First-principles data

r2SCAN-D4//ωB97X-D3(BJ) predicts that the silylation channel of the gas-phase B(CH3)3 + Si2H6 reaction leading to CH3B(CH3)SiH3 + SiH3CH3 (remark: not checked against measurements) has a reaction enthalpy at 298 K of 31.9 kJ/mol.